Computed values

Ru substituting for Os in GdOs2Si2 in I4/mmm (1 in 10) was studied in PBEsol, where its lattice constant a equals 4.131 Å, its length of lattice vector c equals 9.692 Å, its average of the 4 shortest interatomic distances from the doping site equals 2.368 Å and its ΔV_atom/V_atom equals -0.075 %.
Within r2SCAN, the Cr_Ca defect (10-fold site) in Ca₃SiO in #74 (4.17% Cr doping) is found to have a lattice constant a of 6.601 Å, a cell parameter along the b axis of 9.386 Å, a length of lattice vector c of 6.602 Å, an average of the 2 shortest interatomic distances from the doping site of 2.149 Å and a ΔV_atom/V_atom of -1.384 %.
Within r²SCAN+rVV10, the Rh_S defect in beta-GaS in #194 (1 out of 16) is found to have a lattice constant a of 3.603 Å, a length of lattice vector c of 14.62 Å, an average of the 3 shortest interatomic distances from the doping site of 2.380 Å and a ΔV_atom/V_atom of -4.553 %.
Within r2SCAN, Al₂GeS in #122 is found to have a lattice constant a of 5.560 Å and a length of lattice vector c of 11.30 Å.
Within r2SCAN, Sc₈As₃PTe₃ in #166 is found to have a lattice constant a of 7.852 Å and a length of lattice vector c of 19.89 Å.
RbIF in #69 was studied in HSE06, where its lattice constant a equals 4.220 Å, its length of lattice vector c equals 21.01 Å, its theoretical density equals 4.108 g/cm^3, its ⟨dNN⟩ equals 2.668 Å and its I–neighbour distance averaged over the 2 closest atoms equals 2.669 Å.
Within r2SCAN, SrHfZr2N4 in R3m is found to have a lattice constant a of 3.285 Å and a length of lattice vector c of 33.61 Å.
The Au_Pd defect (10-fold site) in Ti₃Co₂Pd₂As₄ in #6 (1 out of 6) was studied in r2SCAN, where its lattice constant a equals 6.294 Å, its cell parameter along the b axis equals 3.778 Å, its length of lattice vector c equals 7.198 Å, its average of the 10 shortest interatomic distances from the doping site equals 2.813 Å and its ΔV_atom/V_atom equals 0.773 %.
Within r2SCAN, In3Ga4As7 in P1 is found to have a lattice constant a of 4.135 Å, a cell parameter along the b axis of 9.271 Å and a length of lattice vector c of 10.15 Å.
The Ta_Ti defect in TiPt₂Cu in #139 (20% Ta doping) was studied in r2SCAN, where its lattice constant a equals 3.922 Å, its length of lattice vector c equals 7.480 Å, its average of the 12 shortest interatomic distances from the doping site equals 2.738 Å and its ΔV_atom/V_atom equals 0.809 %.
MgPt₂Si₂ in #12 was studied in r2SCAN, where its lattice constant a equals 5.489 Å, its cell parameter along the b axis equals 6.850 Å, its length of lattice vector c equals 4.811 Å, its theoretical density equals 9.487 g/cm^3, its ⟨dNN⟩ equals 2.501 Å and its lattice parameter β (conventional cell) equals 114.4 degrees.
The N_B defect in YB₆ in #221 (1 out of 48) was studied in r2SCAN, where its lattice constant a equals 4.093 Å, its average of the 5 shortest interatomic distances from the doping site equals 1.665 Å and its ΔV_atom/V_atom equals 0.300 %.
Within r2SCAN, Ag₂HgSnS₂Se₂ in #42 is found to have a lattice constant a of 8.227 Å, a cell parameter along the b axis of 8.456 Å and a length of lattice vector c of 12.14 Å.
The Bi_S defect (site 2 of 4) in SrB₂S₄ in #9 (1 out of 24) was studied in HSE06, where its lattice constant a equals 6.631 Å, its cell parameter along the b axis equals 15.23 Å, its length of lattice vector c equals 6.187 Å, its average of the 2 shortest interatomic distances from the doping site equals 2.337 Å and its ΔV_atom/V_atom equals 3.744 %.
A (100) film of CaCu9Cd2 (about 8 Å thick) was studied in PBEsol, where its lattice constant a equals 4.996 Å, its cell parameter along the b axis equals 8.252 Å, its ⟨dNN⟩ equals 2.515 Å and its thickness t measured between outermost atomic centres equals 6.979 Å.
Within PBEsol, V substituting for Cr in CrIr3 in Pm-3m (1 in 8) is found to have a lattice constant a of 3.779 Å, an average of the 12 shortest interatomic distances from the doping site of 2.676 Å and a ΔV_atom/V_atom of 0.194 %.